Simulation summary

Sr3Pt4Zn4 (I-42m), neutral C interstitial, 33-atom cell; DFT-r2SCAN; largest atomic shift in the host crystal: 0.285 Å
In6Ti5 (001) (No. 71), 6.6 Å thick; DFT-HSE06 (remark: doubtful: it includes the strain energy of another functional's geometry); surface energy per unit area: 1.47 J/m²
beta-Mn-type Al2Mo3C, nickel replacing aluminum (NiAl), 1 of 8 replaced; DFT-r2SCAN; unit cell dimension a: 6.838 Å; ⟨d_NN⟩ (dopant site, 12-fold coordination): 2.769 Å; relative change in volume per atom: -0.838 %
Al6CuNi2Rh3 (001) (No. 12), 18.7 Å thick; DFT-r2SCAN; N(E) within ~0.2 eV of E_F: 0.417 states/eV per atom
21R-SiC (No. 160), manganese replacing silicon (MnSi) (site 1 of 7), 14.3% Mn doping; DFT (LDA) (remark: doubtful: the moment doesn't fit the electron count, so bands are partly filled on this k-mesh); net spin magnetization integrated over the cell: 1.77 Bohr magnetons; largest local spin magnetic moment μ_spin: 1.964 Bohr magnetons
BiAlPt2Zr2 (No. 43), silver replacing platinum (AgPt), 1 of 8 replaced; DFT-r2SCAN; ΔE_sub: 3.50 eV
Pt2Hf (101) (No. 139), 12.7 Å thick; DFT-HSE06; work function: 4.66 eV
CuO (No. 131); r²SCAN+rVV10; N(E) within ~0.4 eV of E_F: 0.567 states/eV per atom
Sc2NbVO8 (Amm2); DFT-PBEsol; lowest photon energy hν with α ≥ 10 μm⁻¹: 3.731 eV; reflectance (589 nm): 16.11 %; real part of the complex refractive index at 589 nm: 2.341; optical extinction coefficient at a wavelength of 589 nm: 0.000; real part of the complex refractive index at 193 nm: 2.175; optical extinction coefficient at a wavelength of 193 nm: 1.357
Co2AgAl (P-6m2), Zn substituting for Ag, 1 in 9; DFT-PBEsol (remark: doubtful); electron spin polarization in an energy window around E_F: -37.26 %; net spin magnetization integrated over the cell: 12.31 Bohr magnetons; largest local spin magnetic moment μ_spin: 0.776 Bohr magnetons
IrRuLa4 (No. 65); MACE-MPA-0 (machine-learned potential); volume: 32.9 Å^3/atom
Pt3MnSb8 (No. 148); DFT-PBEsol (remark: not the ground state); lowest optical phonon frequency at Γ (imaginary shown as negative): 58.52 cm-1